Calculated properties

According to PBE0-D3(BJ)//ωB97X-D3(BJ), the gas-phase dissociative ionization e⁻ + SiCpF2 → SiCpF + F⁺ + 2 e⁻ (remark: not checked against measurements) has a minimum energy thermochemically required for the reaction at 0 K of 21.68 eV.
At the rev-vdW-DF2//r²SCAN+rVV10 level, the reaction MoCl5 → MoCl4* + Cl* on amorphous HfO2 with 6.7 OH per nm² (1.19 nm² cell) (remark: r2SCAN+rVV10 missed its lab check on barriers; one patch of a glass that a learned potential made; other bonds change too) shows an apparent activation energy relative to the separated reactants of -2.16 eV.